Calculated properties

1. rhombohedral strontium nitride iodide (11-20)/cubic strontium titanate (100) heterojunction: r²SCAN+rVV10 with HSE06 band edges E<sub>v</sub>(Sr<sub>2</sub>NI) - E<sub>v</sub>(SrTiO<sub>3</sub>) 2.18 eV, E<sub>c</sub>(Sr<sub>2</sub>NI) - E<sub>c</sub>(SrTiO<sub>3</sub>) 1.65 eV
2. Fm-3m Rb2PtCl6(111) on Fd-3m Ge(111): r²SCAN+rVV10 with HSE06 band edges E<sub>v</sub>(Rb<sub>2</sub>PtCl<sub>6</sub>) - E<sub>v</sub>(Ge) -2.05 eV, E<sub>c</sub>(Rb<sub>2</sub>PtCl<sub>6</sub>) - E<sub>c</sub>(Ge) 0.289 eV
3. P4/mmm TiAl(110) on Pnma SrRuO3(010): r²SCAN+rVV10 work of separation per unit area 5.34 J m-2, minimum interfacial distance 1.82 Å, contact potential -0.538 eV
4. Pnma SrZrO3(010) on P4mm BaTiO3(100): r²SCAN+rVV10 with HSE06 band edges E<sub>v</sub>(SrZrO<sub>3</sub>) - E<sub>v</sub>(BaTiO<sub>3</sub>) -0.485 eV, E<sub>c</sub>(SrZrO<sub>3</sub>) - E<sub>c</sub>(BaTiO<sub>3</sub>) 1.53 eV
5. hexagonal magnesium (10-10) deposited on cubic Laves phase YPt<sub>2</sub> (111), lattice match 3: r²SCAN+rVV10 work of separation per unit area 3.05 J m-2, minimum interfacial distance 2.62 Å, contact potential -1.28 eV
6. rhombohedral Ba<sub>3</sub>As<sub>2</sub>O<sub>8</sub> (01-12) deposited on rhombohedral RbErS<sub>2</sub> (10-14): r²SCAN+rVV10 work of separation per unit area 0.725 J m-2, minimum interfacial distance 2.26 Å, interfacial dipole energy -0.928 eV
7. scheelite-type SrZnF<sub>4</sub> (001)/kesterite CZTS (100) heterojunction: r²SCAN+rVV10 with HSE06 band edges E<sub>v</sub>(SrZnF<sub>4</sub>) - E<sub>v</sub>(Cu<sub>2</sub>ZnSnS<sub>4</sub>) -4.22 eV, E<sub>c</sub>(SrZnF<sub>4</sub>) - E<sub>c</sub>(Cu<sub>2</sub>ZnSnS<sub>4</sub>) 2.11 eV
8. monolayer cadmium chloride stacked on monolayer MgPSe<sub>3</sub>: r²SCAN+rVV10 interface binding energy 10.1 meV Å⁻², interlayer separation 3.50 Å, interface dipole potential step -0.0380 eV
9. wurtzite-stannite Cu<sub>2</sub>MgSiSe<sub>4</sub> (110) deposited on trigonal hafnium disulfide (0001): r²SCAN+rVV10 work of separation per unit area 0.235 J m-2, minimum interfacial distance 2.63 Å, interfacial dipole energy -0.0950 eV
10. trigonal zirconium disulfide (0001) deposited on trigonal CaZn<sub>2</sub>As<sub>2</sub> (0001): r²SCAN+rVV10 work of separation per unit area 0.432 J m-2, minimum interfacial distance 2.70 Å, interfacial dipole energy 0.943 eV
11. Hf<sub>3</sub>Si–hafnium silicate interface: r2SCAN (remark: a learned potential made the glass; this method failed a lab check: effective work function on HfO₂) metal gate effective work function 3.84 eV
12. F-43m YPtSb(100) on Fm-3m NaF(100): r²SCAN+rVV10 work of separation per unit area 0.369 J m-2, minimum interfacial distance 2.35 Å, interfacial dipole energy 1.93 eV